| Formula | Symmetry | Method | Result |
|---|---|---|---|
| Ac₂RhSiAs | No. 129 | r2SCAN | density ρ 7.91 g cm⁻³; energy relative to the most stable decomposition products 120 meV per atom; E_coh 5.21 eV per atom; electronic density of states at the Fermi level N(EF) 0.63 per eV per atom |
| AcSBr | No. 29 | r2SCAN+rVV10 | density ρ 5.83 g cm⁻³; energy relative to the most stable decomposition products 4 meV per atom; E_coh 5.28 eV per atom |